DFT results

Within PBEsol+D3(BJ), the neutral rubidium self-interstitial in RbMg<sub>4</sub>Sb<sub>3</sub> (P4/mmm) (32-atom cell, chemical potentials of the pure elements) (remark: doubtful: it includes the strain energy of another functional's geometry) is found to have a formation energy of 0.3 eV.
A neutral tin-on-aluminum antisite defect in SnAl<sub>2</sub>O<sub>4</sub> (Ama2) (42-atom cell, chemical potentials of the pure elements) was studied in r2SCAN, where its formation energy equals 5.9 eV.
The neutral tellurium vacancy (site 4 of 4) in ordered Hg<sub>0.25</sub>Zn<sub>0.75</sub>Te (Pm) (32-atom cell, chemical potentials of the pure elements) was studied in PBEsol, where its formation energy equals 1.6 eV.
A neutral zirconium-on-rhodium antisite defect in Zr<sub>4</sub>RuRh (P4/mmm) (24-atom cell, chemical potentials of the pure elements) was studied in PET-OMat-S (machine-learned potential), where its formation energy equals 2.5 eV.
Within AM05, a neutral fluorine interstitial defect in ScSi<sub>2</sub>NbO<sub>8</sub> (I-4) (48-atom cell, chemical potentials of the pure elements) (remark: doubtful: it includes the strain energy of another functional's geometry) is found to have a formation energy of 1.7 eV.
The neutral aluminum self-interstitial in In<sub>2</sub>AlTe<sub>4</sub> (I-42m) (28-atom cell, chemical potentials of the pure elements) was studied in optB88-vdW, where its formation energy equals 1.1 eV.
A neutral phosphorus-on-germanium antisite defect in MgGeP<sub>2</sub> (magnesium germanium phosphide) (P-4m2) (32-atom cell, chemical potentials of the pure elements) was studied in PBEsol+D3(BJ) (remark: doubtful: it includes the strain energy of another functional's geometry), where its formation energy equals 1.0 eV.
A neutral Co vacancy in CoCuO3 (R-3) (40-atom cell, from the pure elements) was studied in LDA (remark: doubtful: it includes the strain energy of another functional's geometry), where its formation energy equals 5.8 eV.
A neutral carbon interstitial defect in Ba<sub>8</sub>Sr<sub>6</sub>Ir (R-3) (30-atom cell, chemical potentials of the pure elements) was studied in PBEsol, where its formation energy equals 1.2 eV.
The neutral zirconium vacancy (next to 12 Mn and 4 Zr) in Zr<sub>3</sub>Mn<sub>8</sub>Ga (P3m1) (36-atom cell, chemical potentials of the pure elements) was studied in r2SCAN (remark: doubtful: it includes the strain energy of another functional's geometry), where its formation energy equals 1.4 eV.
Within HSE06, the neutral palladium vacancy (site 1 of 3) in Pd<sub>3</sub>NiSe<sub>6</sub> (R3) (30-atom cell, chemical potentials of the pure elements) (remark: doubtful: it includes the strain energy of another functional's geometry) is found to have a formation energy of 1.7 eV.
Within MACE-MPA-0 (machine-learned potential), the neutral rhodium vacancy (site 1 of 2) in Rh<sub>4</sub>PtAl<sub>5</sub> (P4/mmm) (40-atom cell, chemical potentials of the pure elements) is found to have a formation energy of 2.0 eV.
A neutral titanium-on-aluminum antisite defect in LaTiAlGe<sub>2</sub> (I-4m2) (25-atom cell, chemical potentials of the pure elements) was studied in PBEsol, where its formation energy equals -0.3 eV.
A neutral phosphorus-on-indium antisite defect (next to 4 As) in In<sub>2</sub>Ga<sub>5</sub>P<sub>2</sub>As<sub>5</sub> (Imm2) (28-atom cell, chemical potentials of the pure elements) was studied in PET-MAD-S 1.6 (machine-learned potential), where its formation energy equals 2.3 eV.
Within HSE06, the neutral palladium self-interstitial in Li<sub>2</sub>PdTeO<sub>6</sub> (R3) (40-atom cell, chemical potentials of the pure elements) is found to have a formation energy of 3.9 eV.
Within r²SCAN+rVV10, the neutral aluminum vacancy (site 5 of 6) in Al<sub>6</sub>BP<sub>7</sub> (R3m) (56-atom cell, chemical potentials of the pure elements) (remark: doubtful: it includes the strain energy of another functional's geometry) is found to have a formation energy of 5.1 eV.
Within r2SCAN, a neutral Bi vacancy in Ba2CuBiO6 (I4/mmm) (40-atom cell, from the pure elements) is found to have a formation energy of 7.8 eV.
Within PBEsol, the neutral zinc vacancy (site 1 of 2) in Hg<sub>2</sub>Zn<sub>2</sub>Se<sub>3</sub>Te (R3m) (32-atom cell, chemical potentials of the pure elements) (remark: doubtful) is found to have a formation energy of 2.1 eV.
Within r2SCAN, the neutral platinum self-interstitial in La<sub>6</sub>IrCoPt<sub>2</sub> (R3) (30-atom cell, chemical potentials of the pure elements) is found to have a formation energy of -2.0 eV.
Within r²SCAN+D3(BJ)-ATM, a neutral titanium-on-hafnium antisite defect in ordered Hf<sub>0.5</sub>Ti<sub>0.5</sub>Zn (P4/mmm) (32-atom cell, chemical potentials of the pure elements) is found to have a formation energy of 0.1 eV.
Within PBEsol, a neutral Se-on-Te antisite (site 1 of 2) in Zn5Se3Te2 (R3m) (40-atom cell, from the pure elements) is found to have a formation energy of -0.6 eV.
Within r²SCAN+D3(BJ), the neutral barium vacancy (site 2 of 2) in Ba<sub>6</sub>S<sub>5</sub>Te (C2/m) (36-atom cell, chemical potentials of the pure elements) is found to have a formation energy of 7.5 eV.
Within PET-OMat-S (machine-learned potential), the neutral vanadium vacancy in VWCr<sub>2</sub> (Fm-3m) (32-atom cell, chemical potentials of the pure elements) is found to have a formation energy of 4.2 eV.
Within rVV10, a neutral S vacancy (site 4 of 4) in Ti3S4Se2 (P3m1) (36-atom cell, from the pure elements) is found to have a formation energy of 2.8 eV.
Within PET-MAD-S 1.6 (machine-learned potential), a neutral N vacancy (next to 3 Ge and 1 Hf) in HfGe5N8 (R-3m) (28-atom cell, from the pure elements) is found to have a formation energy of 1.8 eV.
The neutral arsenic vacancy (site 1 of 4) in In<sub>2</sub>GaAs<sub>2</sub>Sb (Pmm2) (24-atom cell, chemical potentials of the pure elements) was studied in MACE-MPA-0 (machine-learned potential), where its formation energy equals 2.1 eV.
The neutral antimony vacancy in Y<sub>5</sub>Sb<sub>3</sub> (P6<sub>3</sub>/mcm) (supercell size: 32 atoms, chemical potential limit: Sb-rich) was studied in PET-OMAD-S (machine-learned potential), where its formation energy equals 3.9 eV.
Within optB88-vdW, the neutral silver vacancy (site 2 of 2) in Ag<sub>2</sub>GaSnSe<sub>4</sub> (I-4) (40-atom cell, chemical potentials of the pure elements) (remark: doubtful: it includes the strain energy of another functional's geometry) is found to have a formation energy of -0.8 eV.
Within HSE06, the neutral carbon vacancy in Nb<sub>4</sub>GaC<sub>2</sub>P (P-6m2) (32-atom cell, chemical potentials of the pure elements) (remark: doubtful: it includes the strain energy of another functional's geometry) is found to have a formation energy of 2.3 eV.
The neutral silicon vacancy (next to 1 C) in Sn<sub>2</sub>Si<sub>2</sub>CGe<sub>3</sub> (Cmm2) (32-atom cell, chemical potentials of the pure elements) was studied in HSE06 (remark: doubtful: it includes the strain energy of another functional's geometry), where its formation energy equals 3.4 eV.
Within HSE06, the neutral gallium vacancy in CaAu<sub>2</sub>GaAl (P4/nmm) (30-atom cell, chemical potentials of the pure elements) (remark: doubtful: it includes the strain energy of another functional's geometry) is found to have a formation energy of 1.2 eV.
The neutral manganese vacancy (6-fold site) in Nb<sub>6</sub>Mn<sub>3</sub>O<sub>11</sub> (P-3m1) (40-atom cell, chemical potentials of the pure elements) was studied in r²SCAN+rVV10 (remark: not the ground state; doubtful: it includes the strain energy of another functional's geometry), where its formation energy equals 1.5 eV.